We ran HSE06 on r²SCAN geometries on a Zn atom (with a share of the trapped electrons; neighbours O at 1.92 and 2.06 Å; nearest metal Zn at 2.54 Å; 2.66 Å from the defect) at an O vacancy holding one H (charge -1; as H on metal; the missing O was bonded to 1 In and 3 Zn; nearest metals Zn at 2.2 Å, Zn at 2.2 Å, Zn at 2.2 Å, In at 2.3 Å and Zn at 2.7 Å) in amorphous ternary oxide containing indium and zinc in a mole ratio of 1 to 1 (remark: such values missed their lab check; a learned potential made the glass; it may ionize in a larger cell; metals trap two of the electrons, and in HSE06 such forms are almost never as stable as charge +1) and found that its ⁶⁷Zn quadrupolar coupling constant C_Q is 43.2 MHz and its η (EFG) is 0.47.
We ran LAK on r²SCAN geometries on a Zn atom (bonded to 4 O; 3.85 Å from the defect) at an O vacancy (charge 0; the missing O was bonded to 1 Ga and 2 Zn; nearest metals Ga at 1.5 Å, Zn at 1.5 Å, Zn at 1.8 Å, Ga at 3.1 Å and Zn at 3.2 Å) in amorphous ternary oxide containing gallium and zinc in a mole ratio of 1 to 5 (remark: such values missed their lab check; a learned potential made the glass) and found that its ⁶⁷Zn quadrupolar coupling constant C_Q is 24.5 MHz.
When a Zn atom (bonded to 4 O; 3.46 Å from the defect) at interstitial H (charge -1; as a hydroxyl; nearest metals Ga at 2.3 Å, Zn at 2.3 Å, Zn at 2.6 Å, Zn at 2.7 Å and Zn at 2.8 Å) in amorphous multicomponent oxide with In, Ga and Zn cations in a mole ratio of 1:3:6 is calculated with LAK on r²SCAN geometries (remark: such values missed their lab check; a learned potential made the glass; metals trap two of the electrons, and in HSE06 such forms are almost never as stable as charge +1; the sign means little, as η is near 1), the ⁶⁷Zn quadrupolar coupling constant C_Q is 18.3 MHz.
We ran HSE06 on r²SCAN geometries on a Zn atom (bonded to 4 O; 3.36 Å from the defect) at interstitial H (charge -1; as a hydroxyl; nearest metals Zn at 2.3 Å, Zn at 2.4 Å, Ga at 2.7 Å, Zn at 2.9 Å and Ga at 3.0 Å) in amorphous In-Ga-Zn oxide (In:Ga:Zn = 2:1:3) (remark: such values missed their lab check; a learned potential made the glass; it may ionize in a larger cell; metals trap two of the electrons, and in HSE06 such forms are almost never as stable as charge +1) and found that its ⁶⁷Zn quadrupolar coupling constant C_Q is 13.9 MHz.
When a Zn atom (bonded to 4 O; 2.66 Å from the defect) at interstitial H (charge -1; as H on metal; nearest metals In at 1.8 Å, Zn at 2.7 Å, In at 2.8 Å, Zn at 2.9 Å and Zn at 2.9 Å) in amorphous ternary oxide containing indium and zinc in a mole ratio of 1 to 5 is calculated with HSE06 on r²SCAN geometries (remark: such values missed their lab check; a learned potential made the glass; usually not the lowest form at this charge; includes a lasting rearrangement of the glass), the ⁶⁷Zn quadrupolar coupling constant C_Q is -21.9 MHz.
When a Zn atom (bonded to 4 O at 1.94 to 2.01 Å) in amorphous ternary oxide containing gallium and zinc in a mole ratio of 1 to 1 (defect-free, quenched sample 7) is calculated with HSE06 on r²SCAN geometries (remark: such values missed their lab check; a learned potential made the glass), the ⁶⁷Zn quadrupolar coupling constant C_Q is 11.6 MHz.
When a Zn atom (neighbours O at 1.79, 1.84 and 1.98 Å; nearest metal Zn at 2.79 Å; 2.36 Å from the defect) at an O vacancy (charge +2; the missing O was bonded to 4 Zn; nearest metals Zn at 2.4 Å, Zn at 2.5 Å, Zn at 2.7 Å, Zn at 2.8 Å and Zn at 3.2 Å) in amorphous ternary oxide containing gallium and zinc in a mole ratio of 1 to 2 is calculated with DFT (r2SCAN) (remark: such values missed their lab check; a learned potential made the glass), the ⁶⁷Zn quadrupolar coupling constant C_Q is 55.2 MHz and the η (EFG) is 0.76.
We ran LAK on r²SCAN geometries on a Zn atom (bonded to 4 O; to 5 O without the defect; 2.79 Å from the defect) at an O vacancy (charge 0; the missing O was bonded to 2 Ga and 2 Zn; nearest metals Ga at 1.5 Å, Ga at 1.6 Å, Zn at 2.5 Å, Zn at 2.8 Å and Zn at 3.3 Å) in amorphous multicomponent oxide with In, Ga and Zn cations in a mole ratio of 1:1:4 (remark: such values missed their lab check; a learned potential made the glass; includes a lasting rearrangement of the glass) and found that its ⁶⁷Zn quadrupolar coupling constant C_Q is 22.5 MHz.